Simulation summary

compound	space group	system	experiment	functional	calculated lowest direct bandgap [eV]
monoclinic magnesium metasilicate (MgSiO3)	C2/m, No. 12	(100) surface plane, 5.2 Å thin film	bulk MgSiO3 (enstatite, Pbca): band gap = 8.8 eV (300 K, normal-incidence specular reflectance)	PBEsol	3.003
diamond (carbon)	-	(111) surface plane, 16.4 Å layer with hydrogen surface passivation	bulk C (diamond, Fd-3m): smallest direct gap = 7.4 eV (298 K)	SCC-DFTB+LJ (tight binding)	7.047